Rh4Zn2SnGe [#123] was studied in r2SCAN, where its bulk elastic modulus equals 199 GPa.
CaLa3Si8 [#115] was studied in r2SCAN, where its volume-normalized absorption cross section of a small nanosphere in water (400–700 nm) equals 17 μm²/μm³ and its volume-normalized absorption cross section of a small nanosphere in water (700–1350 nm) equals 5.7 μm²/μm³.